Calculated properties

Formula & Space group & Case & Functional & Remark & Result \\
\hline
ZrRhAs & F-43m & - & PBEsol & - & v$_{L}$ (polycrystal) 5.527 km/s; transverse acoustic velocity v$_{T}$ in polycrystalline form 2.796 km/s; θ$_{D}$ from elastic constants 354.0 K \\
Al3B2As5 & R3m & (11-20) surface, 5.6 Å film & HSE06 & - & average nearest-neighbor distance ⟨d$_{NN}$⟩ 2.155 angstrom; slab thickness between the outermost nuclei 4.629 angstrom; closest atom–atom distance 1.771 angstrom \\
Sr3Al2Sn2 & Immm & (100) surface, 11.1 Å film & PBEsol & - & work function φ 3.6 eV \\
Rb2TaF2Br4 & C2/m & (110) surface, 11.9 Å film & vdW-DF2 & - & N(E) within ~0.2 eV of E$_{F}$ 0.529 states/eV per atom \\
Hf$_{2}$ZrAl & P4/mmm & neutral hafnium-on-zirconium antisite defect (HfZr), 32-atom cell & vdW-DF-cx & - & N(E) within ~0.4 eV of E$_{F}$ 0.802 states/eV per atom \\
ordered In$_{0.5}$Ga$_{0.375}$Al$_{0.125}$P & Pm & neutral phosphorus vacancy defect (VP) (site 4 of 8), 32-atom cell, from the pure elements & MS1 & doubtful: it includes the strain energy of another functional's geometry & energy of formation 2.6 eV \\
spinel Mg$_{2}$SiO$_{4}$ & - & substitutional hafnium impurity at the magnesium site (HfMg), 1 in 8 & HSE06 & doubtful & substitutional energy 3.3 eV \\
MgTa$_{2}$S$_{4}$ & Imm2 & - & SCAN0 & doubtful & calculated largest gap near E$_{F}$ 1.300 eV; calculated energy gap between occupied and unoccupied states 1.300 eV \\
Mg5AgSn4 & P4/mmm & - & PBEsol & - & atomic volume 22 Å^3/atom \\
Cs$_{3}$PS$_{3}$ & R3m & - & PBEsol+D3(BJ) & - & calculated band-gap energy 2.4 eV \\
LaPtNi$_{2}$ & C2/m & neutral lanthanum vacancy defect (VLa) (16-fold site), 36-atom cell, from the pure elements & MACE-MPA-0 (machine-learned potential) & - & energy of formation 1.9 eV \\
Zr$_{2}$PtSi$_{2}$ (100) & P4/mbm & 9.5 Å film & r2SCAN & - & work function φ 3.5 eV \\
BaEuCu$_{2}$Ga$_{4}$ & Amm2 & - & PBEsol & - & ρ$_{calc}$ 7.006 g/cc; average nearest-neighbor distance ⟨d$_{NN}$⟩ 2.656 angstrom; lattice constant a 7.004 angstrom; lattice parameter b 4.049 angstrom; length of lattice vector c 11.62 angstrom; average distance d$_{avg}$ from Ba to the 19 nearest atoms 3.572 angstrom \\
AlB2-type TiB$_{2}$ & P6/mmm & substitutional lutetium impurity at the titanium site (LuTi), 1 in 8 & HSE06 & - & N(E) within ~0.4 eV of E$_{F}$ 0.100 states/eV per atom \\
BaNiO2 & - & (100) thin film, about 14 Å thick & HISS & - & valence band maximum below the vacuum level 5.2 eV \\
TiIrGe & P$\bar{6}$m2 & - & PBEsol & - & frequency of the lowest Γ-point optical mode (negative values denote imaginary frequencies) 108.0 cm-1 \\